DFT results

Q: What does optB86b-vdW give for Al5 As1 N4 (space group Cm)?
A: The density of electronic states g(E) within roughly 0.4 eV on either side of the Fermi level is 0.090 states/eV per atom.

Q: What does r2SCAN+SOC give for the V_Al⁰ defect (next to 8 Al, 1 Mo, 1 Ti and 2 W) in Al9 Mo1 Ti1 W1 (space group Fmm2) (36-atom cell, from the pure elements) (remark: doubtful: it includes the strain energy of another functional's geometry)?
A: The E_f is 0.88 eV.

Q: What does GGA-PBEsol give for the Au_Pt defect in As1 Lu1 Pt1 (space group P63/mmc) (1 in 12) (remark: doubtful)?
A: The ΔE_sub is 0.72 eV.

Q: What does HSE06 hybrid DFT give for Fe1 Ni1 Pd1(100) surface (space group I4mm) (6.5 Å film) (remark: doubtful: it includes the strain energy of another functional's geometry)?
A: The surface formation energy is 1.65 J m⁻².

Q: What does vdW-DF-cx give for a neutral Al-on-La antisite in La2CoAl8 (space group P4/mmm) (33-atom cell)?
A: The density of electronic states g(E) within roughly 0.4 eV on either side of the Fermi level is 0.414 states/eV per atom.

Task: estimate the r2SCAN meta-GGA result for a neutral Pd vacancy (site 3 of 3) in LaPd6Cu6 (space group C2/m) (26-atom cell).
Answer: density of electronic states g(E) within roughly 0.4 eV on either side of the Fermi level 0.328 states/eV per atom

Q: What does PBEsol+DMFT give for N2 O1 Ti6(10-10) surface (space group P-31m) (8.9 Å film)?
A: The calculated energy band gap is 0.00 eV.

Task: estimate the r2SCAN+D3(BJ) result for the Se_Ga⁰ defect (site 6 of 7) in Al1 Ga7 Se4 Te4 (space group P3m1) (48-atom cell, from the pure elements).
Answer: E_f 2.49 eV

Task: estimate the HSEsol result for Au3 Ni2 Pd1 Sn6(10-10) surface (space group P-3m1) (10.7 Å film).
Answer: work function 4.48 eV

Q: What does sX-LDA give for the (100) surface of Cd2ZnS2Te (space group Imm2) (8.3 Å film)?
A: The calculated Eg (direct) is 1.979 eV.

Task: estimate the HSE06 hybrid DFT result for HfNbIn (space group I4mm).
Answer: calculated energy band gap 0.00 eV

Q: What does GGA-PBEsol give for Co1 Cu5 Ti6(010) surface (space group Cmm2) (6.5 Å film)?
A: The surface formation energy is 1.90 J m⁻².

Q: What does HSE06 hybrid DFT give for La substituting for Ba (5-fold site) in Ba2OFAt (space group C2/m) (1 in 12) (remark: doubtful: it includes the strain energy of another functional's geometry)?
A: The ΔE_sub is 0.05 eV.

Q: What does HSE06 hybrid DFT give for Ba2Pd4CuSn3 (space group P-4m2)?
A: The density of electronic states g(E) within roughly 0.4 eV on either side of the Fermi level is 0.476 states/eV per atom.

Q: What does SevenNet-0+D3(BJ) (machine-learned potential) give for the Li_Y⁰ defect in YLF (YLF) (24-atom cell, from the pure elements) (remark: doubtful: the cell, or its vacuum, may be too small for this result)?
A: The E_f is 12.35 eV.

Q: What does HSE06 hybrid DFT give for As1 Ba3 O2 P1 Se6 (space group P3m1)?
A: The electron effective mass m* is 0.36 m_0.

Task: estimate the r2SCAN meta-GGA result for the Ag_Si defect in MnP-type platinum silicide (1 in 16).
Answer: density of electronic states g(E) within roughly 0.4 eV on either side of the Fermi level 0.206 states/eV per atom

Task: estimate the GGA-PBEsol result for Sc substituting for Zr (3-fold site) in Zr3C2Sn (space group P63/mmc) (1 in 18) (remark: doubtful).
Answer: ΔE_sub 0.16 eV

Q: What does HSE06 hybrid DFT give for Au1 Br6 Cs2 Cu1(100) surface (space group I4/mmm) (15.1 Å film)?
A: The CBM depth below vacuum is 4.91 eV.

Q: What does HSE06 hybrid DFT give for As2 In5 P3 (space group C2)?
A: The electron effective mass m* is 0.06 m_0.

Task: estimate the HSE06 hybrid DFT result for LaYSiO5 (space group Pc).
Answer: calculated widest DOS gap near the Fermi level EF 6.421 eV and calculated E_LUMO − E_HOMO 6.421 eV

Q: What does HSE06 hybrid DFT give for the Cu_Co defect (next to 12 Co) in Co7 Ir1 (space group Fm-3m) (1 in 28) (remark: doubtful: it includes the strain energy of another functional's geometry)?
A: The ΔE_sub is 0.54 eV.

Task: estimate the GGA-PBEsol result for Fe5 Ga2 Si1 (space group I4/mmm).
Answer: heat of formation -0.27 eV atom⁻¹

Q: What does r2SCAN-L give for the Bi_Se defect (site 2 of 5) in Pt5 S1 Se5 Te4 (space group P3m1) (1 in 15) (remark: doubtful: it includes the strain energy of another functional's geometry)?
A: The ΔE_sub is 0.00 eV.